DFT results

At the SevenNet-l3i5 (machine-learned potential) level, BaPbIn₄O₈ (Pm) (remark: without LO-TO splitting) shows a highest zone-center phonon of 622 cm-1.

According to PBEsol, ZnGeSb (P-3m1) has a theoretical band gap of 0.00 eV.

At the HSE06 level, FeMn₃Ni₃ (P1) (on the lattice of FeMn3Pd3) shows a theoretical band gap of 0.00 eV.

According to PET-OMAD-S (machine-learned potential), MoP₂ (Cmc2₁) (+1.5% uniaxial strain along [100], other dimensions held) has an energy relative to the unstrained cell of 2.527 meV/atom and a uniaxial stress, positive in tension of 3.724 GPa.